We ran r2SCAN on HSE06 geometries on Cl on C's site in 3C-SiC (F-43m) (3C polytype, charge +2, spin 1/2, about Td symmetry, nucleus: C with 4 Si at 1.86 to 1.89 Å, 4.49 Å from the atom with the most spin, mean of 12 alike) (remark: the cell is far too small for this state; in a test radical the isotropic part was over 25% off the all-electron value) and found that its isotropic ¹³C hyperfine coupling constant is 15.9 MHz and its dipolar part of the ¹³C hyperfine interaction, (A∥ − A_iso)/2 is 0.05 MHz.
We ran r2SCAN+rVV10 on the band of the bend of NH bonded to N and two Ru (the higher in wavenumber of 2 such; one mode per cell) at the reacting site after the step N2H4 → NHNH2* + H* (N2H4 dissociates at a bond to H) on clean Ru(0001) surface (1.0 nm² cell) (remark: such values missed their lab check in r2SCAN+rVV10; the product may have lower forms) and found that its vibrational frequency in the harmonic approximation is 1331 cm⁻¹ and its harmonic frequency with H replaced by D is 1037 cm⁻¹.
When the reaction CH3O* → HCHO* + H* on Si-terminated ZrSi2(021) (axes c < a < b) is calculated with harmonic transition-state theory on rev-vdW-DF2 (remark: this method missed its lab check on barriers), the log₁₀ of the forward rate constant kf (s⁻¹) at 200 °C is -3.5, the log₁₀ of the forward rate constant kf (s⁻¹) at 300 °C is -0.8, the log₁₀ of the forward rate constant kf (s⁻¹) at 400 °C is 1.1 and the base-10 logarithm of the per-site reverse rate constant in s⁻¹ at 300 °C and unit coverages is 2.3.
When the reaction HfCl4 → HfCl3* + Cl* (dissociative adsorption) on RuO2(110) surface without adsorbates (1.18 nm² cell) is calculated with r2SCAN+rVV10 (remark: not checked against measurements; r2SCAN+rVV10's magnetism here may be an artefact), the ΔE_ads before reaction (negative if bound) is -3.30 eV, the energy of the product relative to the separated reactants is -2.79 eV and the energy of the product at the best site found, relative to the separated reactants is -4.36 eV.
When the dissociation of adsorbed SiBr2CH3 into adsorbed CH3 and SiBr2 on the Si-terminated (112) surface of tetragonal WSi2 is calculated with optB88-vdW//rev-vdW-DF2 (remark: not checked against measurements), the reaction energy at infinite separation of the adsorbed species is -0.19 eV.
When substitutional Ga on one Al site 4.7 Å below the Al-terminated θ-CuAl2(001) surface is calculated with rev-vdW-DF2 (remark: this method missed its lab check on pure metals), the substitution energy E_sub with GaH3 gas minus 3/2 H2 as the Ga reservoir and solid Al as the Al reservoir is -1.30 eV.
When a freestanding (111) thin film (t = 1.24 nm) of NiSi2 (Fm-3m, #225) (12 atomic layers, both faces Si-terminated and cut 0.78 Å above the next Ni layer, with 8 H atoms/nm² adsorbed in an ordered layer on the top face) is calculated with r2SCAN meta-GGA, the H height above the topmost atom of the film is 1.49 Å and the closest contact distance from adsorbed hydrogen to any silicon atom is 1.49 Å.
When Sn at a substitutional site (Sn_Nb) in Nb (Im-3m, #229) is calculated with PBEsol + defect scattering theory, the Δρ0/c in the dilute limit is 5.40 μΩ cm per at.%.
When the initial uptake of tetrakis(dimethylamido)hafnium after the inhibitor chlorotrimethylsilane (100 Pa; a layer with a one-molecule gap in each cell wherever it stays) on bare Ru(0001) vs. a-HfO2 (6.7 OH/nm²) (precursor at 10 Pa) is calculated with transition-state theory on r2SCAN+rVV10 (no better than guessing on published processes) (remark: this method missed its lab check on sticking probabilities; first steps on ideal surfaces, not a film's selectivity; one patch of a glass that a learned potential made; this approach missed its lab check on selectivity; uptake on HfO2 is rough; uptake on Ru(0001) may be too high), the log10 of the uptake rate ratio of Ru(0001) to HfO2 at 150 °C is 0.0 and the log10 of the uptake rate ratio of Ru(0001) to HfO2 at 250 °C is 0.0.
We ran r2SCAN+rVV10 on the etch step (*Ge)2(*SiCl)GeCl + Cl2(g) → (*Ge)2GeCl2 + *SiCl2 (Cl2 breaking the Ge-Si dimer bond) on Si0.5Ge0.5(100)-(2×1), with one Cl on each dimer atom (at the Ge that starts bonded to Cl at 2.16, Ge at 2.44, Ge at 2.45 and Si at 2.47 Å, whose 2.47 Å bond breaks, 1.22 nm² cell) (remark: its k-points omit Γ, so the gap may be too wide; one random arrangement of the alloy) and found that its HOMO level of the slab before the etch step (E_vac = 0) is -6.30 eV and its position of the slab's lowest empty level prior to reaction, with the vacuum level set to zero is -4.82 eV.
When the reaction C2H4* + O* → CH2CH* + OH* on W(110) is calculated with optB88-vdW//rev-vdW-DF2 (remark: not checked against measurements), the reaction energy at infinite separation of the adsorbed species is 0.66 eV.
When polar orthorhombic (Pca2_1) HfO2, Sn on 6.25% of cation sites, uncompensated O vacancies on 3.12% of O sites (stress-free, one quasi-random Hf30Sn2O62 cell, single domain, axis 1 the long one and 3 along the polarization as counted from fluorite) is calculated with r2SCAN meta-GGA (remark: not checked against measurements), the stiffness coefficient C44 is 87 GPa, the stiffness coefficient C55 is 83 GPa and the stiffness coefficient C66 is 112 GPa.
When the reaction O-H* + Ru(EtCp)(dmpd) → O-Ru(EtCp)* + Hdmpd (Ru(EtCp)(dmpd) = (2,4-dimethylpentadienyl)(ethylcyclopentadienyl)ruthenium) at a full inhibitor layer of trimethoxy(propyl)silane (bound by Si(nPr)(OMe)3 + H* → SiC5H13O2* + CH4O; 2.8 per nm²) on amorphous SiO2 surface bearing 4.1 OH groups per nm² (1.45 nm² cell, gas at 10 Pa) is calculated with transition-state theory on optB88-vdW//r2SCAN+rVV10 (remark: not checked against measurements; from a constrained structure, not a true saddle; one patch of a glass that a learned potential made; the final products' energy is unknown; the slab has a lower form; with estimated vibrations), the log10 of the net rate per site in s⁻¹ at 150 °C, ignoring competing reactions is -39.1, the log10 of the net rate per site in s⁻¹ at 250 °C, ignoring competing reactions is -31.9 and the log10 of the net rate per site in s⁻¹ at 350 °C, ignoring competing reactions is -27.1.
We ran transition-state theory on ωB97M-V//PBE0-D3(BJ) on the gas-phase reaction CdEt2 → CdHEt + C2H4 (remark: not checked against measurements) and found that its log10(k∞/s⁻¹) at 200 °C is -10.3, its log10(k∞/s⁻¹) at 300 °C is -6.2 and its log10(k∞/s⁻¹) at 400 °C is -3.3.
When the reaction Al-O + H2O → Al-OH + H-O of one molecule with one Al-O bond in a-MgAl2O4 (at one 1.91 Å bond picked as typical, with the attacked Al bonded to 6 O, and the leaving O to 3 Al and 1 Mg at angles of 91°, 95° and 166° to the bond, with the molecule beside it, before it reacts) is calculated with r2SCAN+rVV10 (remark: a learned potential made the glass; other bonds change too), the Bader atomic charge Q of the attacked aluminum centre is 2.51 e, the Bader charge on the leaving O atom is -1.68 e, the net atomic charge of the molecule's O from Bader analysis is -1.43 e and the Bader charge on the transferred H atom is 0.65 e.
When the surface reaction SiHCH3* → SiCH3* + H* on the Si-terminated PtSi(011) surface (axes b < a < c) is calculated with harmonic transition-state theory on rev-vdW-DF2 (remark: this method missed its lab check on barriers), the log₁₀ of the forward rate constant kf (s⁻¹) at 200 °C is 9.0, the log₁₀ of the forward rate constant kf (s⁻¹) at 300 °C is 9.7, the log₁₀ of the forward rate constant kf (s⁻¹) at 400 °C is 10.1 and the base-10 logarithm of the per-site reverse rate constant in s⁻¹ at 300 °C and unit coverages is 5.6.
We ran r2SCAN+rVV10//rev-vdW-DF2 on the formation of Ta(NH3)* and (CH3)3CNH* from Ta((CH3)3CNH)(NH3)* on the N-terminated (10-11) facet of ε-phase TaN (remark: this method puts whole depositions too far uphill) and found that its reaction energy at infinite separation of the adsorbed species is 0.10 eV.
When fluorite AuAl2(110) with 16.3 O atoms per nm², deposited at random and annealed (mean of 2 samples, 153 Å² surface cell) is calculated with LAK + Boltzmann transport (remark: the same calculation in r2SCAN missed its lab check on pure metals; the bare face reconstructs in this cell), the degree of diffuse electron scattering, 1 - p (0 when purely specular) is 0.903, the direction-averaged (ρ − ρ_bulk)·d per surface of a thick film is 16.04 μΩ cm nm, the resistivity increase due to surface scattering times film thickness, per surface, for thick films carrying current along [1-10] is 16.18 μΩ cm nm and the resistivity increase due to surface scattering times film thickness, per surface, for thick films carrying current along [001] is 15.90 μΩ cm nm.
When the reaction Si-H + NH3 → Si-NH2 + H2 of one molecule with one Si-H bond in hydrogenated amorphous silicon nitride (SiN:H) with 20% H (modelled as Si44N62H26) (mean over 3 typical bonds) is calculated with r2SCAN+rVV10 (remark: this method missed its lab check on reaction energies; the glass is a bond-switching model; at some sites it includes a lasting rearrangement of the glass), the E_products − E_reactants (free molecule and empty glass as reactants, byproduct removed to the gas phase) is -0.42 eV.
When the reaction (Cp)* → CHCHCHCHCH* on Si-terminated CoSi2(111) is calculated with rev-vdW-DF2 (remark: this method missed its lab check), the forward barrier Ea,fwd, referenced to the adsorbed reactant is 0.92 eV.
We ran r2SCAN meta-GGA on F on O's site in amorphous In-Zn oxide (In:Zn = 5:1) (remark: a learned potential made the glass; not checked against measurements; some sites trap no further electrons; some of its traps are shallow in r2SCAN, and may ionise in a larger cell) and found that its standard deviation among sites of the thermodynamic charge transition level (+1/-1) is 0.38 eV.
We ran DFT-LDA on perovskite CaTiO3 with 2 N for O and 1 O vacancy in 8 formula units (lowest arrangement found, stress-free, space group P1, pseudocubic axes a ≤ b ≤ c, single domain at 0 K and fixed strain) (remark: the same calculation in r2SCAN+rVV10 missed its lab check; the cell is polar, so this may be a frozen ferroelectric's response; r2SCAN+rVV10 overestimates undoped CaTiO3's permittivity) and found that its smallest principal static dielectric constant εs,min is 80.7, its second-largest principal static dielectric constant is 91.7 and its largest principal component of the total (electronic + ionic) static dielectric tensor is 162.
We ran ωB97M-V//ωB97X-D3(BJ) on gaseous Si(NSi2H6) (name: (disilylamido)silicon) and found that its Si 3p weight in the excess-electron MO of the relaxed anion is 92 %, its N 2p weight in the excess-electron MO of the relaxed anion is 6 % and its RMS orbital radius of the additional electron in the relaxed negative ion is 2.1 Å.
When the reaction Ir* + 3 Hacac(g) → Ir(acac)3(g) + 1.5 H2(g) at the added Ir atom (originally bonded to 3 Ir) on adatom on Ir(111) (1.59 nm² cell) is calculated with r2SCAN+rVV10 (remark: not checked against measurements), the net reaction energy per atom removed is -0.87 eV.
When W on Cd's site in wurtzite CdSe (P63mc) is calculated with DD-RSH-CAM, the distance between W and its nearest neighbor Se in the +2 charge state is 2.44 Å, the displacement of W from the lattice site in charge state +2 is 0.02 Å, the distance between W and its nearest neighbor Se in the +1 charge state is 2.50 Å and the displacement of W from the lattice site in charge state +1 is 0.13 Å.
When the reaction O-H* + Hf(MeCp)2Me2 → O-Hf(MeCp)Me2* + MeCpH (Hf(MeCp)2Me2 = dimethylbis(methylcyclopentadienyl)hafnium) at a full inhibitor layer of (dimethylamino)trimethylsilane (bound by SiMe3(NMe2) + H* → SiC3H9* + C2H7N; 2.5 per nm²) on amorphous HfO2 surface bearing 6.7 OH groups per nm² (1.19 nm² cell, gas at 10 Pa) is calculated with transition-state theory on rev-vdW-DF2//r2SCAN+rVV10 (remark: not checked against measurements; from a constrained structure, not a true saddle; one patch of a glass that a learned potential made; with estimated vibrations), the log10 of the rate constant from the adsorbed state in s⁻¹ at 250 °C is -25.4.
When the gas-phase dissociative electron attachment e⁻ + Ti(vinyl)4 → Ti(vinyl)3 + C2H3⁻ is calculated with B2GP-PLYP-D3(BJ)//ωB97X-D3(BJ) (remark: not checked against measurements), the thermochemical threshold Eth(0 K) is 2.24 eV.
When the N-O pair (N_Si–O_i) in diamond cubic Si (Fd-3m, #227) (charge 0, C1 symmetry, local vibrational mode: the 3rd highest of 4) is calculated with PBEsol at r2SCAN's lattice, the harmonic vibrational frequency (64-site supercell, single k-point) is 661 cm⁻¹.
When F⁺ fragment ion production via e⁻ + IrF6 → IrF5 + F⁺ + 2e⁻ in the gas phase is calculated with r2SCAN-D4//ωB97X-D3(BJ) (remark: not checked against measurements; includes a large, rough spin-orbit shift), the thermochemical threshold Eth(0 K) is 21.19 eV.
We ran ωB97M-V//ωB97X-D3(BJ) on the capture of a free electron by vapor-phase TaF(NH2) with dissociation to TaF⁻ + NH2 (remark: not checked against measurements; a ground state's spin is unsure) and found that its thermochemical threshold Eth(0 K) is 3.94 eV.
We ran DFT (PBEsol) on wurtzite-structure GaN with 4.17% of its cation sites occupied by In (stress-free, one quasi-random Ga46In2N48 cell) (remark: not checked against measurements) and found that its thickness-extensional coupling factor squared, k_t² is 1.6 %.
We ran DFT (PBEsol) on the band of the antisymmetric Mo-O stretch of O bonded to Mo (mixed with the twist of NH2 bonded to Al and Mo; one mode per cell) at the reacting site after the step N-H* + MoO2Cl2 → N-MoO2Cl* + HCl on AlN(10-10), with one NH2 on each top Al and one H on each top N (0.9 nm² cell) (remark: not checked against measurements; the product may have lower forms; rough, from few k-points) and found that its IR intensity per cell summed over both in-plane directions is 370 km/mol.